First-principles data

r2SCAN meta-GGA gives neutral antisite Se on the Sn sublattice (Se_{Sn}) in PbSnSSe in R3m, #160 (supercell of 28 atoms) a calculated maximum bandgap in the neighbourhood of the Fermi energy of 0.286 eV and a calculated energy gap between occupied and unoccupied states of 0.286 eV. DFT-LDA gives a neutral O monovacancy (V_{O}) in iridium oxide in P4_2/mnm, #136 (iridium-rich, 24 atoms/cell) (remark: doubtful: it includes the strain energy of another functional's geometry) a defect formation enthalpy ΔHf of 2.65 eV. PET-OMAD-S (machine-learned potential) gives a neutral Pd monovacancy (V_{Pd}) in Pd3Bi2S2 in R-3m, #166 (pure-element reservoirs, 28-atom supercell) a defect formation enthalpy ΔHf of 0.27 eV. DFT-LDA gives Bi substituting for Sn (next to 4 Sn) in SiSn in R3m (1 in 16) an average DOS within approximately ±0.4 eV of the Fermi level of 0.177 states/eV per atom.